When the Sn-decorated Σ17 [001](530) symmetric tilt GB of bcc-Mo (on Mo sites, solute coverage 1.15 atoms/nm²) is calculated with r2SCAN, the d_min(Sn-Mo) is 2.76 Å, the Bader partial charge on the Sn solute is -0.20 e and the change in grain boundary normal expansion with respect to the clean boundary is 0.05 Å.